amorphous oxide with a metal composition of In:Ga:Zn = 1:3:6, Zn atom (bonded to 3 O; 3.12 Å from the defect) at interstitial H (charge +1; as a hydroxyl; nearest metals Ga at 2.5 Å, Zn at 2.6 Å, In at 3.0 Å, Zn at 3.0 Å and Zn at 3.1 Å) / r²SCAN (remark: such values missed their lab check; a learned potential made the glass) / ⁶⁷Zn quadrupole coupling C_Q (eQV_zz/h): 60.5 MHz / electric field gradient asymmetry parameter: 0.19
amorphous Ga-Zn oxide (Ga:Zn = 1:2), Zn atom (bonded to 4 O; 3.91 Å from the defect) at interstitial H (charge -1; as H on metal; nearest metals Zn at 1.6 Å, Zn at 1.7 Å, Zn at 2.0 Å, Zn at 2.7 Å and Zn at 3.4 Å) / r²SCAN (remark: such values missed their lab check; a learned potential made the glass; usually not the lowest form at this charge) / ⁶⁷Zn quadrupole coupling C_Q (eQV_zz/h): -18.2 MHz / electric field gradient asymmetry parameter: 0.84
amorphous Ga-Zn-O with Ga:Zn = 1:1, Zn atom (with a share of the trapped electrons; neighbours O at 1.93, 2.13 and 2.21 Å; nearest metal Ga at 2.39 Å; 1.84 Å from the defect) at an O vacancy (charge 0; the missing O was bonded to 2 Ga and 1 Zn; nearest metals Ga at 1.4 Å, Zn at 1.8 Å, Ga at 2.0 Å, Zn at 3.1 Å and Zn at 3.2 Å) / r²SCAN (remark: such values missed their lab check; a learned potential made the glass) / ⁶⁷Zn quadrupole coupling C_Q (eQV_zz/h): 24.8 MHz / electric field gradient asymmetry parameter: 0.75
amorphous In-Zn oxide (In:Zn = 1:2), Zn atom (with a share of the trapped electrons; neighbours O at 1.90 and 2.05 Å; nearest metal Zn at 2.39 Å; 1.72 Å from the defect) at an O vacancy (charge 0; the missing O was bonded to 1 In and 3 Zn; nearest metals Zn at 1.7 Å, Zn at 1.8 Å, In at 2.2 Å, Zn at 2.7 Å and In at 3.0 Å) / r²SCAN (remark: such values missed their lab check; a learned potential made the glass; it may ionize in a larger cell; includes a lasting rearrangement of the glass) / ⁶⁷Zn quadrupole coupling C_Q (eQV_zz/h): 38.7 MHz / electric field gradient asymmetry parameter: 0.82
amorphous In-Zn-O with In:Zn = 1:5, Zn atom (bonded to 4 O at 1.96 to 1.99 Å), no defects, quench #5 / HSE06 on r2SCAN geometries (remark: such values missed their lab check; a learned potential made the glass) / ⁶⁷Zn quadrupole coupling C_Q (eQV_zz/h): 25.7 MHz
amorphous oxide with a metal composition of In:Ga:Zn = 2:1:3, Zn atom (bonded to 5 O at 1.94 to 2.16 Å), no defects, quench #6 / r²SCAN (remark: such values missed their lab check; a learned potential made the glass) / ⁶⁷Zn quadrupole coupling C_Q (eQV_zz/h): -14.5 MHz / electric field gradient asymmetry parameter: 0.83
amorphous Ga-Zn oxide (Ga:Zn = 1:5), Zn atom (with a share of the trapped electrons; neighbours O at 2.05, 2.06 and 2.14 Å; nearest metal Zn at 2.42 Å; 3.67 Å from the defect) at interstitial H (charge -1; as a hydroxyl; nearest metals Zn at 2.3 Å, Zn at 2.3 Å, Zn at 2.4 Å, Zn at 2.6 Å and Zn at 2.9 Å) / r²SCAN (remark: such values missed their lab check; a learned potential made the glass; it may ionize in a larger cell; metals trap two of the electrons, and in HSE06 such forms are almost never as stable as charge +1; includes a lasting rearrangement of the glass) / ⁶⁷Zn quadrupole coupling C_Q (eQV_zz/h): 34.1 MHz / electric field gradient asymmetry parameter: 0.05
amorphous In-Zn-O with In:Zn = 1:3, Zn atom (bonded to 4 O; to 5 O without the defect; 3.28 Å from the defect) at interstitial H (charge -1; as a hydroxyl; nearest metals Zn at 2.4 Å, Zn at 2.7 Å, Zn at 2.7 Å, In at 2.8 Å and In at 2.9 Å) / r²SCAN (remark: such values missed their lab check; a learned potential made the glass; it may ionize in a larger cell; metals trap two of the electrons, and in HSE06 such forms are almost never as stable as charge +1; includes a lasting rearrangement of the glass) / ⁶⁷Zn quadrupole coupling C_Q (eQV_zz/h): -21.2 MHz / electric field gradient asymmetry parameter: 0.59
amorphous In-Zn-O with In:Zn = 1:1, Zn atom (bonded to 4 O; 3.32 Å from the defect) at an O vacancy (charge +2; the missing O was bonded to 4 In; nearest metals In at 2.2 Å, In at 2.3 Å, In at 2.4 Å, In at 2.8 Å and Zn at 3.2 Å) / r²SCAN (remark: such values missed their lab check; a learned potential made the glass; the sign means little, as η is near 1) / ⁶⁷Zn quadrupole coupling C_Q (eQV_zz/h): -23.1 MHz / electric field gradient asymmetry parameter: 0.94
amorphous Ga-Zn-O with Ga:Zn = 2:1, Zn atom (bonded to 3 O and 1 H; to 5 O without the defect; 1.91 Å from the defect) at an O vacancy holding one H (charge +1; as H on metal; the missing O was bonded to 2 Ga and 2 Zn; nearest metals Ga at 2.2 Å, Zn at 2.4 Å, Ga at 2.4 Å, Zn at 2.6 Å and Ga at 3.5 Å) / HSE06 on r2SCAN geometries (remark: such values missed their lab check; a learned potential made the glass) / ⁶⁷Zn quadrupole coupling C_Q (eQV_zz/h): 28.7 MHz